Compound	Symmetry	Case	Method	Remark	Semilocal ionisation potential IP = E_vac − E_V [eV]	Semilocal EA [eV]
La₂O₇Sn₂ pyrochlore	-	(211) slab	r2SCAN+rVV10	from the mean of two unlike faces; about 0.3 eV more on a face of like energy	5.84	2.28
BiO₂	C2/c, No. 15	(111) slab	r2SCAN+rVV10	a learned potential puts a cut that couldn't be used 0.07 J/m² lower	7.72	5.87
pyrochlore Cd₂O₇Sb₂	-	(211) slab, atoms: as cut	r2SCAN	-	5.78	4.46
Ga₃InN₄	Cm, No. 8	(10-1) slab	r2SCAN	-	5.62	4.23